Task: estimate the r2SCAN result for the P–H complex (P_{S}–H_{i}) in molybdenite (moly disulfide) [P63/mmc] (2H polytype, at the measured lattice, charge 0, atom: S with 3 Mo at 2.40 Å, 4.4 Å from the defect).
Answer: net Bader charge on S in the ground state -0.63 e and Δq_Bader(S) relative to the pristine bulk -0.01 e

Q: What does r²SCAN on r²SCAN+rVV10 geometries give for an S atom (bonded to 2 H, and to Ti of the surface) of intact adsorbed H2S on clean (001) face of TiSi2 in the C54 structure (surface coverage 0.64 nm⁻²) (remark: the thin slab distorts; the surface is metastable, as it has a lower form; at best metastable, as a reacted form is lower)?
A: The net Bader charge of the sulfur atom in the ground state is -0.05 e, the S Bader charge (core-hole state, incl. hole charge) is -0.22 e and the screening electrons gained by the adsorbate with the core hole (Bader count, which overstates charge transfer) is 0.73.

Task: estimate the r²SCAN on r²SCAN+rVV10 geometries result for an S atom (bonded to H and C, and to 2 W of the surface) of intact adsorbed HexSH on adsorbate-free W (110) facet (surface coverage 0.88 nm⁻²) (remark: at best metastable, as a reacted form is lower).
Answer: net Bader charge of the sulfur atom in the ground state -0.28 e, S Bader charge (core-hole state, incl. hole charge) -0.41 e and screening electrons gained by the adsorbate with the core hole (Bader count, which overstates charge transfer) 0.76

Task: estimate the r²SCAN (VASP) result for S on C's site at the stacking fault (4,1) on (0001) in SiC [P63mc] (4H polytype, Zhdanov numbers counted towards the Si face, charge 0) (remark: the charge may not stay on the guest).
Answer: Bader charge on S at the site closest to the fault plane -1.6 e, minimum S–Si separation for the site nearest the fault plane 2.198 Å, S off-site displacement (site nearest the fault plane) 0.02 Å, Bader charge of S far from the fault -1.6 e, d_min(S–Si) far from the fault 2.161 Å and off-site shift Δr(S) at a site remote from the fault 0.07 Å